1. a single Ru adatom at a B step (with a triangular microfacet) of Cu(111): transition-state theory on RPBE with r²SCAN+rVV10's prefactor (remark: the same calculation in r2SCAN+rVV10 missed its lab check on barriers; the adatom is metastable, as it's lower once it enters or rearranges the surface; only a scale, as the barrier is under 3 kT) on-terrace surface-diffusion hopping rate per path at 25 °C 4.4e+11 s⁻¹, on-terrace surface-diffusion hopping rate per path at 100 °C 5.6e+11 s⁻¹, on-terrace surface-diffusion hopping rate per path at 250 °C 7.2e+11 s⁻¹, on-terrace surface-diffusion hopping rate per path at 400 °C 8.3e+11 s⁻¹
2. a single Ru adatom at a B step (with a triangular microfacet) of Ru(0001): transition-state theory on r²SCAN+rVV10 with PBEsol's prefactor (remark: this method missed its lab check on barriers; the program warned about an electronic state; functionals disagree on its spin; the slab's magnetism may be an artefact) on-terrace surface-diffusion hopping rate per path at 25 °C 12000 s⁻¹, on-terrace surface-diffusion hopping rate per path at 100 °C 590000 s⁻¹, on-terrace surface-diffusion hopping rate per path at 250 °C 5.2e+07 s⁻¹, on-terrace surface-diffusion hopping rate per path at 400 °C 6.2e+08 s⁻¹
3. single Ru adatom at a type-A step edge (square microfacet) of Rh(111): transition-state theory on r²SCAN+rVV10 with PBEsol's prefactor (remark: this method missed its lab check on barriers; functionals disagree on its spin; the slab's magnetism may be an artefact) on-terrace surface-diffusion hopping rate per path at 25 °C 3.6e+09 s⁻¹, on-terrace surface-diffusion hopping rate per path at 100 °C 1.5e+10 s⁻¹, on-terrace surface-diffusion hopping rate per path at 250 °C 7.4e+10 s⁻¹, on-terrace surface-diffusion hopping rate per path at 400 °C 1.8e+11 s⁻¹
4. a single Ni adatom at a close-packed step of Mo(110): transition-state theory on r²SCAN+rVV10 (remark: this method missed its lab check on barriers; the slab's magnetism may be an artefact) on-terrace surface-diffusion hopping rate per path at 25 °C 33000 s⁻¹, on-terrace surface-diffusion hopping rate per path at 100 °C 1.1e+06 s⁻¹, on-terrace surface-diffusion hopping rate per path at 250 °C 6.3e+07 s⁻¹, on-terrace surface-diffusion hopping rate per path at 400 °C 5.9e+08 s⁻¹
5. single iridium adatom at a close-packed step of W(110): transition-state theory on r²SCAN+rVV10 (remark: this method missed its lab check on barriers; the slab's magnetism may be an artefact) on-terrace surface-diffusion hopping rate per path at 25 °C 9.9e-06 s⁻¹, on-terrace surface-diffusion hopping rate per path at 100 °C 0.026 s⁻¹, on-terrace surface-diffusion hopping rate per path at 250 °C 200 s⁻¹, on-terrace surface-diffusion hopping rate per path at 400 °C 28000 s⁻¹
6. Re/Re(0001), single adatom at an A-type step: transition-state theory on r²SCAN+rVV10 (remark: this method missed its lab check on barriers) on-terrace surface-diffusion hopping rate per path at 25 °C 66 s⁻¹, on-terrace surface-diffusion hopping rate per path at 100 °C 9000 s⁻¹, on-terrace surface-diffusion hopping rate per path at 250 °C 2.5e+06 s⁻¹, on-terrace surface-diffusion hopping rate per path at 400 °C 5.6e+07 s⁻¹
7. single Ir adatom at an A-type step on Ir(111) with Zn in every other edge site: transition-state theory on PBEsol with r²SCAN+rVV10's prefactor (remark: the same calculation in r2SCAN+rVV10 missed its lab check on barriers; the adatom is metastable, as it's lower once it enters or rearranges the surface; the added element's arrangement is assumed) on-terrace surface-diffusion hopping rate per path at 25 °C 2900 s⁻¹, on-terrace surface-diffusion hopping rate per path at 100 °C 180000 s⁻¹, on-terrace surface-diffusion hopping rate per path at 250 °C 2.1e+07 s⁻¹, on-terrace surface-diffusion hopping rate per path at 400 °C 2.9e+08 s⁻¹
8. single Al adatom at a B-type step on Al(111) with Si in every other edge site: transition-state theory on RPBE with r²SCAN+rVV10's prefactor (remark: the same calculation in r2SCAN+rVV10 missed its lab check on barriers; a lower route may have been missed; the added element's arrangement is assumed) on-terrace surface-diffusion hopping rate per path at 25 °C 8.3e+10 s⁻¹, on-terrace surface-diffusion hopping rate per path at 100 °C 1.8e+11 s⁻¹
9. single Cu adatom at a type-A step edge (square microfacet) of Pt(111): transition-state theory on r²SCAN+rVV10 with PBEsol's prefactor (remark: this method missed its lab check on barriers; the slab's magnetism may be an artefact) on-terrace surface-diffusion hopping rate per path at 25 °C 1e+09 s⁻¹, on-terrace surface-diffusion hopping rate per path at 100 °C 4.9e+09 s⁻¹, on-terrace surface-diffusion hopping rate per path at 250 °C 2.9e+10 s⁻¹, on-terrace surface-diffusion hopping rate per path at 400 °C 7.8e+10 s⁻¹
10. a single Ni adatom at an A step (with a square microfacet) of Co(0001): transition-state theory on RPBE (remark: the same calculation in r2SCAN+rVV10 missed its lab check on barriers) on-terrace surface-diffusion hopping rate per path at 25 °C 7.9e+09 s⁻¹, on-terrace surface-diffusion hopping rate per path at 100 °C 2.5e+10 s⁻¹, on-terrace surface-diffusion hopping rate per path at 250 °C 9.5e+10 s⁻¹